Task: estimate the HSEsol result for the (0001) surface of Mo3TlTe3 in P63/m (9.2 Å film).
Answer: electron affinity 4.38 eV

Task: estimate the DFT-HSE06 result for a (010)-oriented surface of In3P2As in Imm2, orthorhombic (12.8-Å-thick slab).
Answer: electron affinity 4.01 eV

Q: What does DFT-PBE give for the (11-20) surface of AlBN2 in R3m (4.3 Å film)?
A: The electron affinity is 3.88 eV.

Task: estimate the optB88-vdW result for a (010)-oriented surface of ordered Ta0.5Nb0.5P in Pc, monoclinic (14.1-Å-thick slab).
Answer: electron affinity 3.93 eV

Q: What does vdW-DF give for a (110)-oriented surface of B3 magnesium selenide (6.3-Å-thick slab)?
A: The electron affinity is 3.18 eV.

Q: What does DFT-PBEsol give for a (100)-oriented surface of InScO3 in C2/m, monoclinic (23.0-Å-thick slab)?
A: The electron affinity is 4.11 eV.

Task: estimate the DFT (LDA) result for a (001)-oriented surface of scheelite-type zirconium silicate (5.2-Å-thick slab).
Answer: electron affinity 3.58 eV

Task: estimate the PBE0@PBE result for a (11-20)-oriented surface of ordered Ge0.25Si0.75 in R3m, rhombohedral (hydrogen-terminated film, 5.8 Å thick).
Answer: electron affinity 2.72 eV

Q: What does DFT-r2SCAN give for a sheet of Al4InGaTe3Se3?
A: The electron affinity is 3.62 eV.

Q: What does DFT-r2SCAN give for the (001) surface of CoTa2O6 in P42/mnm (18.0 Å film)?
A: The electron affinity is 4.94 eV.

Q: What does DFT-PBEsol give for a sheet of WMoS2Te2 (under +2.4% of biaxial strain in its plane)?
A: The electron affinity is 4.06 eV.

Task: estimate the DFT (LDA) result for a 2D form of SnSSe (remark: doubtful).
Answer: electron affinity 5.60 eV

Q: What does DFT (LDA) give for a sheet of As2Se3 in P21/c (1 layer)?
A: The electron affinity is 4.10 eV.

Q: What does DFT-r2SCAN give for the (11-20) surface of wurtzite CdO in P63mc (3.6 Å film)?
A: The electron affinity is 4.34 eV.

Q: What does DFT-PBE give for a (11-20)-oriented surface of RbLaO2 in R-3m, rhombohedral (5.6-Å-thick slab)?
A: The electron affinity is 1.36 eV.

Q: What does DFT-PBEsol give for a (10-11)-oriented surface of hexagonal lanthanum oxysulfide in P-3m1, trigonal (6.2-Å-thick slab)?
A: The electron affinity is 1.75 eV.